Simulation summary

According to r2SCAN+rVV10//rev-vdW-DF2, the reaction Ru(EtCp)(dmpd)* → Ru(cyclo[C(CH2CH3)CCHCHCH])(dmpd)* + H* on Ru(10-15) precovered with 1.2 dmpd per nm² (1.69 nm² cell, dmpd: 2,4-dimethylpentadienyl) (remark: the same calculation in rev-vdW-DF2 missed its lab check on clean surfaces' barriers) has an energy barrier for the surface reaction from the adsorbed initial state of 0.24 eV and an apparent activation energy relative to the gas-phase reactant of -2.45 eV.